Computed values

KH2PO3Se (#8)
functional: r2SCAN
unit cell dimension a: 6.539 Å
unit cell dimension b: 6.362 Å
cell parameter along the c axis: 6.054 Å
mass per unit volume: 2.783 g/cc
average nearest-neighbor distance: 1.525 Å
conventional unit-cell parameter β: 109.4 degrees

Sn3SiS4Se4 (P2/m)
functional: HSE06+D3(BJ)
calculated Eg: 1.37 eV

Ti3Te (Pm-3n), +2% uniaxial strain along [001], other dimensions held
functional: HSE06
D(E) averaged from about 0.2 eV below to about 0.2 eV above EF: 1.135 states/eV per atom
energy difference ΔE with respect to the unstrained lattice: 2.369 meV/atom
longitudinal stress in uniaxial tension (+) or compression (−): 2.293 GPa

Ga2Cd (#139)
functional: WC
remark: doubtful
D(E) averaged from about 0.2 eV below to about 0.2 eV above EF: 0.410 states/eV per atom
average band velocity magnitude at EF: 12.02 10⁵ m/s